Simulation summary

Crystal & Space group & Case & Theory & Remark & Result \\
\hline
amorphous oxide of Ga and Zn in the atomic ratio 1:1 & - & O atom (bonded to 4 Zn at 1.94 to 2.06 Å), defect-free, quenched sample 8 & r²SCAN & such values missed their lab check; a learned potential made the glass & ¹⁷O NMR quadrupolar coupling parameter C_Q 2.14 MHz; asymmetry parameter η of the electric field gradient tensor 0.11 \\
amorphous In-Ga oxide (In:Ga = 3:1) & - & In atom (bonded to 5 O; 3.53 Å from the defect) at an O vacancy holding two H (charge 0; as two H on metals; the missing O was bonded to 4 In; nearest metals In at 2.2 Å, In at 2.2 Å, In at 2.2 Å, In at 2.4 Å and In at 3.7 Å) & LAK on r2SCAN geometries & such values missed their lab check, which had only other elements; a learned potential made the glass & quadrupole coupling constant C_Q of ¹¹⁵In 296 MHz \\
inward hopping of F atoms at the RhAl(110) surface with Al/Rh termination & - & the most weakly bound atom of an adsorbed layer of 10.6 F atoms/nm² (8 per cell), with the others left on the surface, from its most stable site on the surface to that 2.15 to 4.3 Å deep & r2SCAN+rVV10 on rescaled rev-vdW-DF2 geometries & not checked against measurements; the layer reconstructs the surface, and other reconstructions may be lower; metastable, as a structure with another adatom moved lies lower & energy barrier for the entire pathway, neglecting zero-point vibrational energy 4.63 eV \\
Mn at the Σ27 (115)[1-10] symmetric tilt grain boundary in fcc Cu & - & substituting for Cu, 1.0 solute atoms per nm² & LDA + Landauer transport & the same calculation in r2SCAN missed its lab check on pure metals' clean boundaries; may depend on the cell's size; what a magnetic solute adds depends strongly on the functional; may not be converged; the boundary changed form in its last relaxation & ΔγGB (specific resistance change from the clean GB) 0.043 fΩ m²; area-normalized resistance 0.162 fΩ m²; R̄ 15.5 %; Landauer conductance per unit cross-sectional area 0.9575 ×10¹⁵ S/m² \\
clean (010) surface of β-Ga2O3 & - & surface Ga atom (bonded to 3 O, and to O of the adsorbate; 0.1 Å above the adsorbate-free surface's top heavy atom) beside intact adsorbed hexafluoroacetylacetone (enol), coverage 0.73 per nm² & r2SCAN ΔSCF on r2SCAN+rVV10 geometries & its lab check passed, but had no case like this; the surface is metastable, as it has a lower form; at best metastable, as a reacted form is lower; a bond of the surface opens & ΔEB(Ga 2p3/2) relative to the substrate line 0.47 eV; Ga 2p3/2 initial-state shift vs. the substrate line 0.41 eV; final-state contribution to the Ga 2p3/2 core-level shift relative to the substrate peak 0.06 eV \\
originally adsorbate-free Si(100) with buckled dimer rows in p(2×2) order, with 13.5 N nm⁻² added by adsorption & - & reaction NH3(g) → N(surface) + 3/2 H2(g), 1.18 nm² cell & r2SCAN+rVV10 & this method missed its lab check on metals; a rebuilt layer, which a real surface needn't reach & mean differential reaction energy over the range from zero to this coverage -0.71 eV \\
4H-carborundum & - & complex formed by vanadium substituting for Si and As substituting for Si, 4H polytype, charge +1, spin 1/2, on the hexagonal site of Si and the quasi-cubic site of Si, about Cs symmetry, nucleus: Si with 4 C at 1.87 to 1.90 Å, 3.04 Å from the atom with the most spin & DD-PBE0 on HSE06 geometries & the isotropic part lacks core polarization & A_iso(²⁹Si) -42.6 MHz; anisotropic ²⁹Si hyperfine constant b (A∥ = a + 2b) -2.56 MHz \\
the reaction AlH(CH3)2* → Al(CH3)2* + H* on Al-terminated RuAl(100) precovered with 2.5 Me-amd per nm² & - & 1.61 nm² cell, Me-amd: N,N'-dimethylacetamidinate & r2SCAN+rVV10//rev-vdW-DF2 & the same calculation in rev-vdW-DF2 missed its lab check on clean surfaces' barriers; the clean surface's cell may differ in width & difference in gas-referenced transition-state energy between the covered and clean surfaces (covered − clean) 0.10 eV \\
ordered Hf0.5Zr0.5O2 & Pc & S substituting for O, on the O site with 2 Hf + 1 Zr neighbours at a mean 2.11 Å, net spin 0 μB at charge +2 and 1 μB at charge +1, in a metastable form at charge +1 & HSE & a lower electronic state was found; one charge is never the lowest (negative U); the carrier changes its orbital on the way; one vibration describes it poorly; such barriers missed their lab check, and real ones can be far lower & activation barrier for capture of an electron at charge +2, Marcus model 0.02 eV \\
interfacial Ge dangling bond (Si₂Ge back-bonds) at SiO2 on unstrained Si0.75Ge0.25(001) & - & 0.9 Å into the Si0.75Ge0.25 from interface 1, total charge 0, reaction: Ge• + HCl → Ge-Cl + H & r²SCAN & one path at one site in one model; the released atom ends up bonded, not free; an end point may not be fully relaxed; more than one step, with one saddle converged; not checked against measurements & energy at the top of the minimum-energy path relative to the unreacted neutral dangling bond and isolated HCl 1.04 eV \\
hydroxylated anatase TiO2(001), with 4.7 terminal OH per nm² & - & surface Ti atom (bonded to 5 O, and to O of the adsorbate; 1.5 Å below the adsorbate-free surface's top heavy atom) beside the adsorbed product of the step O-H* + Ti(OEt)4 → O-Ti(OEt)3* + EtOH, coverage 0.78 per nm² & r2SCAN on r2SCAN+rVV10 geometries & the real surface's full reconstruction is left out; the product may have lower forms & Ti Bader charge (ground state) 2.32 e; Bader charge of Ti with the core hole (hole charge included) 2.11 e \\
an extra He atom in amorphous Ti35Si22N43 & - & mean over cells, at the highest saddle of the easiest endless path & r²SCAN & a learned potential made the glass & distance from He to the nearest host atom 1.96 Å; coordination number of He 4.7 \\